With r2SCAN's bands fitted to HSE06's (with spin-orbit coupling), we obtain for Cd3BeS4 (space group Pmn21) (temperature: 900, bands: hse06, carriers: holes, doping: 19) an electronic band gap used (HSE06 hybrid functional, spin-orbit effects included) of 2.78 eV. With r2SCAN's bands fitted to HSE06's (with spin-orbit coupling), we obtain for Ca1 Cu2 S2 (space group P-3m1, no. 164) an electronic band gap used (HSE06 hybrid functional, spin-orbit effects included) of 2.47 eV. With r2SCAN's bands fitted to HSE06's (with spin-orbit coupling), we obtain for Ni2 Sc1 Sn2 V1 (space group R3m, no. 160) an electronic band gap used (HSE06 hybrid functional, spin-orbit effects included) of 0.58 eV. With r2SCAN's bands fitted to HSE06's (with spin-orbit coupling), we obtain for Ag2 Al1 B1 Se4 (space group I-4, no. 82) an electronic band gap used (HSE06 hybrid functional, spin-orbit effects included) of 2.34 eV.